Simulation summary

Within DFT (r2SCAN), Rh2YB2 [Fddd] is found to have a formation enthalpy of -0.8 eV/atom.
Within r2SCAN+D4, BTe [R-3m] is found to have a formation enthalpy of 0.1 eV/atom.
Within r2SCAN+rVV10, Cu2InLaO4 [P-3m1] (remark: doubtful: it includes the strain energy of another functional's geometry) is found to have a formation enthalpy of -1.9 eV/atom.
Ti3S5Se [Cm] was studied in r2SCAN+D3(BJ), where its formation enthalpy equals -1.5 eV/atom.
ScSb3SeTe5 [R3m] was studied in DFT-PBEsol (remark: doubtful: it includes the strain energy of another functional's geometry), where its formation enthalpy equals -0.4 eV/atom.
AlMgSr2 [R3m] was studied in DFT (r2SCAN), where its formation enthalpy equals -0.1 eV/atom.
Within OFR2, BiYNa2O4 [P2/m] is found to have a formation enthalpy of -2.1 eV/atom.
Within rSCAN, ordered Cs0.5K0.5F [R-3m] (remark: doubtful: it includes the strain energy of another functional's geometry) is found to have a formation enthalpy of -2.8 eV/atom.
Within DFT (r2SCAN), LuAg2 [I4/mmm] is found to have a formation enthalpy of -0.3 eV/atom.
FePd3Al4 [P4/mmm] was studied in DFT-PBEsol, where its formation enthalpy equals -0.8 eV/atom.
Cu5Be3S6Se2 [P3m1] was studied in hybrid DFT (HSE06), where its formation enthalpy equals -0.4 eV/atom.
V2ZrN3 [P4/mmm] was studied in r2SCAN+rVV10, where its formation enthalpy equals -1.4 eV/atom.
NiIrMo2 [Pmmm] was studied in DFT (r2SCAN), where its formation enthalpy equals -0.1 eV/atom.
Within r2SCAN+rVV10, Ni2CuAl4 [I4/mmm] is found to have a formation enthalpy of -0.4 eV/atom.
Within DFT-PBEsol, IrRu5Nb2 [Amm2] is found to have a formation enthalpy of -0.2 eV/atom.
Within rev-vdW-DF2, Li2IrSb [F-43m] is found to have a formation enthalpy of -0.3 eV/atom.